Simulation summary

| crystal | case | functional | remark | result |
|---|---|---|---|---|
| first transition state in the aqueous cleavage of the W-O bond of WO2(OH)-OWO2OH (a cluster model of WO3) by HO2⁻ (keeping its O-O bond) | 3 further explicit waters, etchant at 1 mol/L, a path on which the metal first binds the new group; at this point: W-O forms | ωB97M-V/SMD//B3LYP-D4 | the vibrations don't confirm a saddle | W–O(leaving group) Wiberg bond index 0.84; intrinsic atomic orbital partial charge on the central tungsten atom 2.12 e; intrinsic atomic orbital (IAO) charge of the departing oxygen -0.84 e |
| the first intermediate in the aqueous cleavage of the W-O bond of WO2(OH)-OWO2OH (a cluster model of WO3) by HF with H3O⁺ | 3 further explicit waters, etchant at 1 mol/L, its parts already together, a path on which the metal first binds the new group; at this point: with the bond whole and a new group other than water on the metal | ωB97M-V/SMD//B3LYP-D4 | - | W–O(leaving group) Wiberg bond index 1.07; intrinsic atomic orbital partial charge on the central tungsten atom 2.18 e; intrinsic atomic orbital (IAO) charge of the departing oxygen -0.77 e; Wiberg bond order of the new W–F bond 0.61 |
| the transition state in the aqueous cleavage of the W-O bond of WO2(OH)-OWO2OH (a cluster model of WO3) by OH⁻ | no further explicit waters, etchant at 1 mol/L, hydrolysis; at this point: W-O breaks | ωB97M-V/SMD//B3LYP-D4 | - | W–O(leaving group) Wiberg bond index 0.06; intrinsic atomic orbital partial charge on the central tungsten atom 2.12 e; intrinsic atomic orbital (IAO) charge of the departing oxygen -0.83 e |
| second intermediate in the aqueous cleavage of the W-O bond of WO2(OH)-OWO2OH (a cluster model of WO3) by HO2⁻ (keeping its O-O bond) | 3 further explicit waters, etchant at 1 mol/L, a path on which the metal first binds the new group; at this point: with the bond whole and a new group other than water on the metal | ωB97M-V/SMD//B3LYP-D4 | - | W–O(leaving group) Wiberg bond index 0.62; intrinsic atomic orbital partial charge on the central tungsten atom 2.09 e; intrinsic atomic orbital (IAO) charge of the departing oxygen -0.87 e |
| second intermediate in the aqueous cleavage of the W-O bond of WO2(OH)-OWO2OH (a cluster model of WO3) by acetic acid | 3 further explicit waters, etchant at 1 mol/L, a path on which the metal first binds the new group; at this point: with the bond whole and a new group other than water on the metal | ωB97M-V/SMD//B3LYP-D4 | - | W–O(leaving group) Wiberg bond index 0.27; intrinsic atomic orbital partial charge on the central tungsten atom 2.06 e; intrinsic atomic orbital (IAO) charge of the departing oxygen -0.84 e |